Calculated properties

compound	case	theory	remark	result
cyclo[CH2CHCHCHCHCH] adsorbed on Ru(10-11)	-	optB88-vdW//rev-vdW-DF2	the same calculation in rev-vdW-DF2 missed its lab check	formation energy (against CH4(g) and H2(g)) 3.94 eV
self-trapped hole center in the peroxide configuration (q = +2) in a-InGaZnO4 (quench rate 3 K ps⁻¹)	on atoms within a few Å of an O site at the top of the valence band, originally bonded to Zn at 1.89 Å, Zn at 1.94 Å, Zn at 1.99 Å, Zn at 2.10 Å, Fermi level at the conduction band minimum, against the perfect film	HISS	a learned potential made the glass; not checked against measurements, and a related check on crystals missed; one site in one model	formation energy (charge +2) 3.66 eV
cyclo[C(CH2)CHCHCHCHCH] adsorbed on Mo(110)	-	RPBE//rev-vdW-DF2	the same calculation in rev-vdW-DF2 missed its lab check	formation energy (against CH4(g) and H2(g)) 6.93 eV
OH* on O-precovered Rh(111), 11.9 O nm⁻²	simulation cell of 1.01 nm² in the surface plane	r2SCAN+rVV10//rev-vdW-DF2	the same calculation in rev-vdW-DF2 missed its lab check on clean surfaces; the slab's lower magnetic state isn't used	formation energy (against H2O(g) and H2(g)) 0.67 eV; change in adsorption energy from the clean surface (positive if weaker) 0.86 eV